ZnGa2SiAs4 (I-42m); HSE06; directional harmonic mean hole mass ⟨1/m$_h$*⟩⁻¹ 0.203 m_0; VRH shear modulus G 47.42 GPa; E$_{Hill}$ 117.1 GPa; C11 118.8 GPa; C12 49.93 GPa; C13 52.29 GPa
AsNO (Cc, no. 9); r2SCAN (remark: doubtful); directional harmonic mean hole mass ⟨1/m$_h$*⟩⁻¹ 2.207 m_0